Computed values

orpiment (As2S3) [P21/c] was studied in DFT-LDA (remark: doubtful: it relaxed to a cell whose proportions differ from the given one's by over 8%; without LO-TO splitting), where its highest Γ-point phonon frequency equals 383 cm⁻¹. Within HSE06 hybrid DFT, YAgSi [P63mc] is found to have an electronic density of states near the Fermi level (within about 0.2 eV) of 0.106 states/eV per atom.